Calculated properties

Compound  Symmetry  Case  Method  Remark  θ<sub>D</sub> from elastic constants [K]
WNbB<sub>4</sub>  R3m, No. 160  1 + 1 superlattice  MACE-MPA-0 (machine-learned potential)  -  752.6
Hg<sub>2</sub>ZnTeSe<sub>2</sub>  Cmc2<sub>1</sub>, No. 36  -  Stillinger-Weber (force field)  -  184.9
MgZnSbN3  Cm  1 + 1 superlattice  PET-OMat-S (machine-learned potential)  -  479.6
CuLiBaO<sub>2</sub>  Imma, No. 74  1 + 1 superlattice  rigid-ion Morse (force field)  doubtful: it relaxed to a cell whose proportions differ from the given one's by over 8%  265.0
MnCrP<sub>2</sub>  Pmn2<sub>1</sub>, No. 31  -  SevenNet-0 (machine-learned potential)  -  452.7
In<sub>2</sub>Cu<sub>2</sub>Au<sub>2</sub>NiCo  P-4m2, No. 115  1 + 1 superlattice  MACE-MPA-0 (machine-learned potential)  not the ground state; doubtful: it relaxed to a cell whose proportions differ from the given one's by over 8%  204.9
SnVO<sub>4</sub>  P-42<sub>1</sub>m, No. 113  2 + 2 superlattice  DFT-PBEsol  -  617.7
ordered Al<sub>0.5</sub>In<sub>0.5</sub>B<sub>2</sub>  Pmma, No. 51  2 + 2 superlattice  DFT-r2SCAN  -  573.0
Er<sub>2</sub>B<sub>3</sub>C<sub>2</sub>  Cmmm, No. 65  -  SevenNet-0 (machine-learned potential)  -  392.7
Pb<sub>2</sub>GaTlKCs  Pmm2, No. 25  1 + 1 superlattice  PET-OMat-S (machine-learned potential)  -  102.7
ordered Si<sub>0.5</sub>Sn<sub>0.25</sub>Ge<sub>0.25</sub>  P-4m2, No. 115  2 + 2 superlattice  DFT-r2SCAN  -  393.2
ordered Ba<sub>0.5</sub>Sr<sub>0.5</sub>O<sub>2</sub>  C2/m, No. 12  1 + 1 superlattice  MACE-MPA-0 (machine-learned potential)  -  368.3